Q: What does GLLB-SC give for AlGaSnI6 (R3) (uniaxially strained by +0.5% along [1-100])?
A: The computed bandgap is 3.38 eV.

Task: estimate the MS1 result for KTlH2Cl4 (I422).
Answer: computed bandgap 4.64 eV